Computed values

the hcp Ru(0001) / Mo-terminated A15 Mo3Si(001) junction (listed from the bottom up, matched at 15:4 surface cells, strained by up to 1.1%, each crystal's close-packed rows turned from the last one's by 14°) was studied in r²SCAN + Landauer transport (remark: this method missed its lab check on sharp joins of pure metals; an idealized interface; may not be converged), where its resistance–area product (RA) equals 1.24 fΩ m², its average reflection probability R for electrons incident from the lower Ru side equals 72.5 %, its ⟨R⟩ from the top Mo3Si side equals 42.6 % and its conductance per area from the Landauer formula equals 0.4626 ×10¹⁵ S/m².
Within LAK + Landauer transport, the Σ17 (334)[1-10] symmetric tilt grain boundary in bcc Mo (remark: the same calculation in r2SCAN missed its lab check) is found to have a resistance–area product (RA) of 0.797 fΩ m², a mean electron reflection probability of 48.1 % and a conductance per area from the Landauer formula of 0.6029 ×10¹⁵ S/m².
the Σ19 (532)[-111] symmetric tilt grain boundary in bcc W was studied in PBEsol with spin–orbit coupling + Landauer transport (remark: the same calculation in r2SCAN missed its lab check), where its resistance–area product (RA) equals 1.31 fΩ m², its mean electron reflection probability equals 50.5 % and its conductance per area from the Landauer formula equals 0.3856 ×10¹⁵ S/m².
the Σ73 (661)[1-10] symmetric tilt grain boundary in fcc Cu was studied in LAK + Landauer transport (remark: the same calculation in r2SCAN missed its lab check; may include another fault beside the boundary), where its resistance–area product (RA) equals 0.165 fΩ m², its mean electron reflection probability equals 16.1 % and its conductance per area from the Landauer formula equals 0.9776 ×10¹⁵ S/m².
the (21-33) twin boundary in WC-type TaN was studied in LAK + Landauer transport (remark: the same calculation in r2SCAN missed its lab check on pure metals' clean boundaries; a lower structure may exist; sensitive to the cell, as the crystal has few channels), where its resistance–area product (RA) equals 87.0 fΩ m², its mean electron reflection probability equals 67.8 % and its conductance per area from the Landauer formula equals 0.007801 ×10¹⁵ S/m².
the C11b WSi2(110) homojunction with an interfacial fluorine coverage of 7.1 atoms/nm² (listed from the bottom up, close-packed rows parallel) was studied in PBEsol with spin–orbit coupling + Landauer transport (remark: the same calculation in r2SCAN missed its lab check on sharp joins of pure metals; an idealized interface; sensitive to the cell, as the crystal has few channels; a lower structure may exist), where its resistance–area product (RA) equals 11.5 fΩ m², its mean electron reflection probability equals 60.5 % and its conductance per area from the Landauer formula equals 0.05257 ×10¹⁵ S/m².
the fcc-Cu(111)/melt-quenched-TiN/fcc-Cu(111) stack with a barrier of about 15 Å (the lowest in energy of 3 small samples, listed from the bottom up, close-packed rows parallel, the two leads twinned) was studied in LAK + Landauer transport (remark: the same calculation in r2SCAN missed its lab check on sharp joins of pure metals; a learned potential made the glass; the film is partly ordered), where its resistance–area product (RA) equals 5.03 fΩ m², its mean electron reflection probability equals 84.9 % and its conductance per area from the Landauer formula equals 0.1688 ×10¹⁵ S/m².
the Σ29 (520)[001] symmetric tilt grain boundary in fcc Ir was studied in PBEsol + Landauer transport (remark: the same calculation in r2SCAN missed its lab check), where its resistance–area product (RA) equals 0.706 fΩ m², its mean electron reflection probability equals 59.3 % and its conductance per area from the Landauer formula equals 0.8397 ×10¹⁵ S/m².
the Σ25 (430)[001] symmetric tilt grain boundary in fcc Al was studied in LAK + Landauer transport (remark: the same calculation in r2SCAN missed its lab check), where its resistance–area product (RA) equals 0.349 fΩ m², its mean electron reflection probability equals 32.0 % and its conductance per area from the Landauer formula equals 0.9180 ×10¹⁵ S/m².
Within r²SCAN + Landauer transport, the asymmetric 28° (-5 5 -6)/(-1 1 -4) GB in θ-phase CuAl2 (remark: this method missed its lab check on pure metals' clean boundaries; may not be converged) is found to have a resistance–area product (RA) of 1.21 fΩ m², an electron reflection coefficient R (mean), (-5 5 -6) side incidence of 53.6 %, an electron reflection coefficient R (mean), (-1 1 -4) side incidence of 57.1 % and a conductance per area from the Landauer formula of 0.4564 ×10¹⁵ S/m².
the hcp-Ru(0001)/CsCl-type-OsSi(110) interface (listed from the bottom up, matched at 15:8 surface cells, strained by up to 1.2%, close-packed rows parallel) was studied in r²SCAN + Landauer transport (remark: this method missed its lab check on sharp joins of pure metals; an idealized interface), where its resistance–area product (RA) equals 4.12 fΩ m², its average reflection probability R for electrons incident from the lower Ru side equals 89.1 %, its ⟨R⟩ from the top OsSi side equals 60.7 % and its conductance per area from the Landauer formula equals 0.1817 ×10¹⁵ S/m².
the boundary in a bicrystal of WC-type MoP twinned on (41-53) was studied in LAK + Landauer transport (remark: the same calculation in r2SCAN missed its lab check on pure metals' clean boundaries), where its resistance–area product (RA) equals 2.55 fΩ m², its mean electron reflection probability equals 61.9 % and its conductance per area from the Landauer formula equals 0.2426 ×10¹⁵ S/m².
Within LAK + Landauer transport, the hcp Ru(0001) / 1 atomic plane of rock-salt TiN(001) / hcp Ru(0001) junction (listed from the bottom up, matched at 16:11:16 surface cells, strained by up to 2.1%, each crystal's close-packed rows turned from the last one's by 4° then 4°) (remark: the same calculation in r2SCAN missed its lab check on sharp joins of pure metals; an idealized interface; a layer is distorted or partly rebuilt; a lower structure may exist) is found to have a resistance–area product (RA) of 1.49 fΩ m², a mean electron reflection probability of 71.6 % and a conductance per area from the Landauer formula of 0.4813 ×10¹⁵ S/m².
the CsCl-type IrAl(110) / 7.9 F atoms per nm² / CsCl-type IrAl(110) junction (listed from the bottom up, close-packed rows parallel) was studied in LAK + Landauer transport (remark: the same calculation in r2SCAN missed its lab check on sharp joins of pure metals; an idealized interface; a lower structure may exist), where its resistance–area product (RA) equals 14.1 fΩ m², its mean electron reflection probability equals 80.0 % and its conductance per area from the Landauer formula equals 0.05654 ×10¹⁵ S/m².
the asymmetric 61.9° grain boundary (1 -5 5)/(-7 -1 1) (Σ17) in A15 Mo3Al was studied in PBEsol + Landauer transport (remark: the same calculation in r2SCAN missed its lab check on pure metals' clean boundaries; may depend on the cell's size; may not be converged), where its resistance–area product (RA) equals 2.85 fΩ m², its electron reflection coefficient R (mean), (1 -5 5) side incidence equals 57.3 %, its electron reflection coefficient R (mean), (-7 -1 1) side incidence equals 61.9 % and its conductance per area from the Landauer formula equals 0.2089 ×10¹⁵ S/m².
Within r²SCAN + Landauer transport, the C11b MoSi2(110) / 2.8 F atoms per nm² / C11b MoSi2(110) junction (listed from the bottom up, close-packed rows parallel) (remark: this method missed its lab check on sharp joins of pure metals; an idealized interface; sensitive to the cell, as the crystal has few channels) is found to have a resistance–area product (RA) of 65.5 fΩ m², a mean electron reflection probability of 88.0 % and a conductance per area from the Landauer formula of 0.01344 ×10¹⁵ S/m².
Within r²SCAN + Landauer transport, the fcc Cu(111) / CsCl-type OsSi(110) junction (listed from the bottom up, matched at 18:8 surface cells, strained by up to 1.5%, close-packed rows parallel) (remark: this method missed its lab check on sharp joins of pure metals; an idealized interface) is found to have a resistance–area product (RA) of 4.76 fΩ m², an average reflection probability R for electrons incident from the lower Cu side of 85.8 %, a ⟨R⟩ from the top OsSi side of 65.0 % and a conductance per area from the Landauer formula of 0.1585 ×10¹⁵ S/m².
the bcc Mo(110) / 14.2 O atoms per nm² / bcc W(110) junction (listed from the bottom up, strained by up to 0.3%, close-packed rows parallel) was studied in r²SCAN + Landauer transport (remark: this method missed its lab check on sharp joins of pure metals; an idealized interface), where its resistance–area product (RA) equals 4.68 fΩ m², its average reflection probability R for electrons incident from the lower Mo side equals 84.9 %, its average probability that an electron coming from the upper W is reflected equals 78.4 % and its conductance per area from the Landauer formula equals 0.1743 ×10¹⁵ S/m².
the Ir2Si-terminated MnP-type IrSi(101) / 7 atomic planes of N-terminated rock-salt TiN(111) / Ir2Si-terminated MnP-type IrSi(101) junction (listed from the bottom up, matched at 4:14:4 surface cells, strained by up to 1.5%, each crystal's close-packed rows turned from the last one's by 9° then 9°, the two leads aligned) was studied in PBEsol + Landauer transport (remark: the same calculation in r2SCAN missed its lab check on sharp joins of pure metals; an idealized interface; may not be converged), where its resistance–area product (RA) equals 10.5 fΩ m², its mean electron reflection probability equals 73.1 % and its conductance per area from the Landauer formula equals 0.06992 ×10¹⁵ S/m².
the fcc Rh(111) / 7.1 Cl atoms per nm² / fcc Rh(111) junction (listed from the bottom up, close-packed rows parallel, the two leads twinned) was studied in LAK + Landauer transport (remark: the same calculation in r2SCAN missed its lab check on sharp joins of pure metals; an idealized interface), where its resistance–area product (RA) equals 0.587 fΩ m², its mean electron reflection probability equals 56.5 % and its conductance per area from the Landauer formula equals 0.9633 ×10¹⁵ S/m².
Within LAK + Landauer transport, the Σ29 (520)[001] symmetric tilt grain boundary in fcc Au (remark: the same calculation in r2SCAN missed its lab check) is found to have a resistance–area product (RA) of 0.233 fΩ m², a mean electron reflection probability of 17.2 % and a conductance per area from the Landauer formula of 0.7381 ×10¹⁵ S/m².
the fcc Cu(111)/bcc Nb(110)/fcc Cu(111) trilayer with a spacer 4 atomic planes thick (listed from the bottom up, matched at 14:10:14 surface cells, strained by up to 2.1%, each crystal's close-packed rows turned from the last one's by 9° then 9°, the two leads aligned) was studied in PBEsol + Landauer transport (remark: the same calculation in r2SCAN missed its lab check on sharp joins of pure metals; an idealized interface), where its resistance–area product (RA) equals 1.00 fΩ m², its mean electron reflection probability equals 52.8 % and its conductance per area from the Landauer formula equals 0.5268 ×10¹⁵ S/m².
Within PBEsol + Landauer transport, the [1-100] symmetric tilt grain boundary with boundary plane (11-21) in hcp Ru (remark: the same calculation in r2SCAN missed its lab check) is found to have a resistance–area product (RA) of 0.398 fΩ m², a mean electron reflection probability of 38.4 % and a conductance per area from the Landauer formula of 0.9640 ×10¹⁵ S/m².
the Ti-terminated rock-salt TiN(111) / CsCl-type RuAl(110) junction (listed from the bottom up, matched at 10:6 surface cells, strained by up to 1.2%, each crystal's close-packed rows turned from the last one's by 19°) was studied in r²SCAN + Landauer transport (remark: this method missed its lab check on sharp joins of pure metals; an idealized interface), where its resistance–area product (RA) equals 1.55 fΩ m², its avg. electron reflectance as seen from the bottom TiN side equals 66.9 %, its ⟨R⟩ from the top RuAl side equals 68.0 % and its conductance per area from the Landauer formula equals 0.4360 ×10¹⁵ S/m².